First-principles data

crystal & symmetry & system & method & remark & result & measured \\
\hline
RbLiPtF₆ & P312, #149 & - & r2SCAN meta-GGA & - & shear modulus (Hill average) 12.15 GPa; Young's modulus (Hill average) 31.93 GPa; elastic constant C11 43.96 GPa; elastic constant C12 20.05 GPa; elastic constant C13 20.61 GPa & - \\
Pt₅Ag & P6̄2m, #189 & - & SevenNet-l3i5 (machine-learned potential) & - & shear modulus (Hill average) 48.38 GPa; Young's modulus (Hill average) 130.5 GPa; elastic constant C11 180.0 GPa; elastic constant C12 92.56 GPa; elastic constant C13 127.4 GPa; elastic constant C33 316.4 GPa & - \\
ZnAl₂GeO₆ & R3, #146 & - & DFT (PBEsol) & - & shear modulus (Hill average) 110.8 GPa; Young's modulus (Hill average) 284.4 GPa; elastic constant C11 409.1 GPa; elastic constant C12 165.2 GPa; elastic constant C13 113.4 GPa & - \\
Ti₆IrCu & I4/mmm, #139 & - & PET-MAD-S 1.6 (machine-learned potential) & - & shear modulus (Hill average) 49.53 GPa; Young's modulus (Hill average) 130.4 GPa; elastic constant C11 198.5 GPa; elastic constant C12 87.87 GPa; elastic constant C13 104.7 GPa; elastic constant C33 117.6 GPa & - \\
NiCu₃Al₄ & Cmmm, #65 & - & MACE-MPA-0 (machine-learned potential) & doubtful: it relaxed to a cell whose proportions differ from the given one's by over 8% & shear modulus (Hill average) 34.54 GPa; Young's modulus (Hill average) 95.04 GPa; Poisson's ratio (Hill average) 0.376; longitudinal speed of sound in a polycrystal 5.489 km/s; transverse speed of sound in a polycrystal 2.448 km/s; elastic Debye temperature 350.9 K & - \\
Mg₂Ge₂BiSb₃ & C2, #5 & - & PET-MAD-S 1.6 (machine-learned potential) & - & shear modulus (Hill average) 16.90 GPa; Young's modulus (Hill average) 44.49 GPa; Poisson's ratio (Hill average) 0.316; longitudinal speed of sound in a polycrystal 3.557 km/s; transverse speed of sound in a polycrystal 1.844 km/s; elastic Debye temperature 193.4 K & - \\
Cd4HgSTe4 & R3m & - & DFT (PBEsol) & - & shear modulus (Hill average) 14.06 GPa; Young's modulus (Hill average) 38.09 GPa; elastic constant C11 65.88 GPa; elastic constant C12 33.89 GPa; elastic constant C13 30.14 GPa; elastic constant C33 71.73 GPa & - \\
SrAg₆Si₂ & P4/mmm, #123 & in the unit cell of CaAg₆Si₂ & DFT (PBEsol) & doubtful & shear modulus (Hill average) 43.67 GPa; Young's modulus (Hill average) 115.8 GPa; elastic constant C12 62.84 GPa; elastic constant C33 158.4 GPa; Poisson's ratio (Hill average) 0.325; longitudinal speed of sound in a polycrystal 4.530 km/s & - \\
Zr₃RhFe₂Al₃ & P6̄2m, #189 & - & MACE-MPA-0 (machine-learned potential) & - & shear modulus (Hill average) 39.01 GPa; Young's modulus (Hill average) 105.4 GPa; elastic constant C11 174.8 GPa; elastic constant C12 81.61 GPa; elastic constant C13 110.1 GPa; elastic constant C33 118.1 GPa & - \\
Cs₂CdZnF₆ & Fm3̄m, #225 & - & DFT (PBEsol) & - & shear modulus (Hill average) 31.17 GPa; Young's modulus (Hill average) 81.51 GPa; elastic constant C11 114.4 GPa; elastic constant C12 48.77 GPa; elastic constant C44 30.11 GPa & - \\
KLi₂IrH₆ & P3̄m1, #164 & - & SevenNet-0 (machine-learned potential) & - & shear modulus (Hill average) 8.56 GPa; Young's modulus (Hill average) 22.39 GPa; elastic constant C11 43.60 GPa; elastic constant C12 14.67 GPa; elastic constant C13 1.56 GPa; elastic constant C33 51.94 GPa & - \\
TiZr₃S₆Se₂ & R3̄m, #166 & - & r2SCAN meta-GGA & - & shear modulus (Hill average) 29.63 GPa; Young's modulus (Hill average) 73.10 GPa; elastic constant C11 83.34 GPa; elastic constant C12 24.72 GPa; elastic constant C13 23.82 GPa & - \\
Sc₂MoO₆ & I4̄2m, #121 & in the unit cell of Lu₂MoO₆ & r2SCAN meta-GGA & - & shear modulus (Hill average) 40.49 GPa; Young's modulus (Hill average) 105.9 GPa; elastic constant C11 127.5 GPa; elastic constant C12 91.95 GPa; elastic constant C13 51.02 GPa & - \\
ZnCu₂Ag & P4/mmm, #123 & - & PET-OMat-S (machine-learned potential) & - & shear modulus (Hill average) 35.81 GPa; Young's modulus (Hill average) 97.29 GPa; elastic constant C11 141.7 GPa; elastic constant C12 96.65 GPa; elastic constant C13 105.0 GPa; elastic constant C33 134.5 GPa & - \\
C14H4Te12 & P21 & - & PET-OMat-S+D3(BJ) (machine-learned potential) & - & shear modulus (Hill average) 10.41 GPa; Young's modulus (Hill average) 24.76 GPa; Poisson's ratio (Hill average) 0.189 & - \\
Cr₈Ir & I4/mmm, #139 & - & PET-OMat-S (machine-learned potential) & - & shear modulus (Hill average) 99.85 GPa; Young's modulus (Hill average) 260.2 GPa; elastic constant C11 364.6 GPa; elastic constant C12 159.4 GPa; elastic constant C13 133.0 GPa; elastic constant C33 399.4 GPa & - \\
SrPt₂GaAl & I4̄m2, #119 & - & MACE-MPA-0 (machine-learned potential) & - & shear modulus (Hill average) 26.28 GPa; Young's modulus (Hill average) 71.15 GPa; elastic constant C11 109.5 GPa; elastic constant C12 53.67 GPa; elastic constant C13 73.44 GPa; elastic constant C33 116.8 GPa & - \\
CuIn₃P₂Te₂ & P4̄m2, #115 & - & r2SCAN meta-GGA & - & shear modulus (Hill average) 27.38 GPa; Young's modulus (Hill average) 70.92 GPa; elastic constant C11 100.9 GPa; elastic constant C12 25.99 GPa; elastic constant C13 45.86 GPa & - \\
Co2N & Pnnm & - & SevenNet-l3i5 (machine-learned potential) & - & shear modulus (Hill average) 56.05 GPa; Young's modulus (Hill average) 157.2 GPa; Poisson's ratio (Hill average) 0.403; longitudinal speed of sound in a polycrystal 6.582 km/s; transverse speed of sound in a polycrystal 2.658 km/s; elastic Debye temperature 427.6 K & - \\
Sn₂GeSi₅ & Imm2, #44 & - & PET-MAD-S 1.6 (machine-learned potential) & - & shear modulus (Hill average) 37.91 GPa; Young's modulus (Hill average) 96.10 GPa; highest zone-centre vibration of the computed cell 442.4 cm⁻¹; energy relative to the Amm2 order 11.71 meV/atom; Poisson's ratio (Hill average) 0.267; Vickers hardness (empirical estimate) 5.725 GPa & - \\
Ag₅Al₂ & I4/mmm, #139 & - & PET-OMat-S (machine-learned potential) & - & shear modulus (Hill average) 19.14 GPa; Young's modulus (Hill average) 53.65 GPa; elastic constant C11 95.48 GPa; elastic constant C12 86.76 GPa; elastic constant C13 89.05 GPa; elastic constant C33 93.79 GPa & - \\
Mn2Pb & P-62m & - & MACE-MPA-0 (machine-learned potential) & - & shear modulus (Hill average) 16.65 GPa; Young's modulus (Hill average) 45.93 GPa; elastic constant C11 79.30 GPa; elastic constant C12 61.82 GPa; elastic constant C13 44.50 GPa; elastic constant C33 109.6 GPa & - \\
SiC & Pnnm, #58 & - & SevenNet-0 (machine-learned potential) & - & shear modulus (Hill average) 75.19 GPa; Young's modulus (Hill average) 195.5 GPa; Poisson's ratio (Hill average) 0.300; longitudinal speed of sound in a polycrystal 9.257 km/s; transverse speed of sound in a polycrystal 4.948 km/s; elastic Debye temperature 743.5 K & SiC (4-layer polytype, P63mc): Young's modulus 434 GPa (ceramic, mixed 4H/6H, powder with 0.98 wt% O, 3.12 g/cm3); SiC (P63mc): longitudinal speed of sound 12.13 km/s (ceramic, pressureless sintered Enhanced Hexoloy, residual porosity, density 3.156 g/cm3, ultrasonic); SiC (phase not stated): shear modulus 168 GPa (298 K), Poisson's ratio 0.16 (ceramic, hot pressed), transverse speed of sound 7.57 km/s (typical polycrystalline ceramic, density 3.16 g/cm3), Debye temperature 1200 K (298 K) \\
V₃Rh₃Co₂ & Immm, #71 & - & PET-OMat-S (machine-learned potential) & - & shear modulus (Hill average) 90.82 GPa; Young's modulus (Hill average) 238.7 GPa; Poisson's ratio (Hill average) 0.314; longitudinal speed of sound in a polycrystal 5.988 km/s; transverse speed of sound in a polycrystal 3.116 km/s; elastic Debye temperature 443.1 K & - \\
TaAu₂Pd & Pmmn, #59 & - & PET-OMat-S (machine-learned potential) & - & shear modulus (Hill average) 61.29 GPa; Young's modulus (Hill average) 165.8 GPa; Poisson's ratio (Hill average) 0.353; longitudinal speed of sound in a polycrystal 4.013 km/s; transverse speed of sound in a polycrystal 1.914 km/s; elastic Debye temperature 249.7 K & - \\
MnPtPdNi & P2/m, #10 & - & MACE-MPA-0 (machine-learned potential) & - & shear modulus (Hill average) 70.87 GPa; Young's modulus (Hill average) 187.0 GPa; Poisson's ratio (Hill average) 0.319; longitudinal speed of sound in a polycrystal 4.700 km/s; transverse speed of sound in a polycrystal 2.421 km/s; elastic Debye temperature 332.9 K & - \\
CaIn₂Pb & P4/mmm, #123 & - & PET-MAD-S 1.6 (machine-learned potential) & - & shear modulus (Hill average) 17.29 GPa; Young's modulus (Hill average) 45.31 GPa; elastic constant C11 60.96 GPa; elastic constant C12 26.88 GPa; elastic constant C13 30.51 GPa; elastic constant C33 60.01 GPa & - \\
NaBaCdSb & F4̄3m, #216 & - & DFT (PBEsol) & - & shear modulus (Hill average) 12.22 GPa; Young's modulus (Hill average) 31.97 GPa; elastic constant C11 44.89 GPa; elastic constant C12 19.21 GPa; elastic constant C44 11.83 GPa & - \\
MgCd₃Zn₆S₁₀ & Pm, #6 & - & PET-MAD-S 1.6+D3(BJ) (machine-learned potential) & - & shear modulus (Hill average) 23.90 GPa; Young's modulus (Hill average) 64.31 GPa; Poisson's ratio (Hill average) 0.345; longitudinal speed of sound in a polycrystal 4.904 km/s; transverse speed of sound in a polycrystal 2.383 km/s; elastic Debye temperature 288.1 K & - \\
Ba₂SrCaS₄ & P2/m, #10 & - & PET-MAD-S 1.6+D3(BJ) (machine-learned potential) & - & shear modulus (Hill average) 32.76 GPa; Young's modulus (Hill average) 81.24 GPa; Poisson's ratio (Hill average) 0.240; longitudinal speed of sound in a polycrystal 4.991 km/s; transverse speed of sound in a polycrystal 2.919 km/s; elastic Debye temperature 315.0 K & - \\
CdHg₄Se₅ & I4̄, #82 & - & DFT (PBEsol) & - & shear modulus (Hill average) 14.62 GPa; Young's modulus (Hill average) 40.08 GPa; elastic constant C11 67.25 GPa; elastic constant C12 41.34 GPa; elastic constant C13 46.40 GPa; elastic constant C33 61.81 GPa & - \\
CrPd₅Cu₂ & I4/mmm, #139 & in the unit cell of CrNi₅Cu₂ & MACE-MPA-0 (machine-learned potential) & - & shear modulus (Hill average) 137.5 GPa; Young's modulus (Hill average) 377.7 GPa; elastic constant C11 594.6 GPa; elastic constant C12 477.5 GPa; elastic constant C13 441.3 GPa; elastic constant C33 583.8 GPa & - \\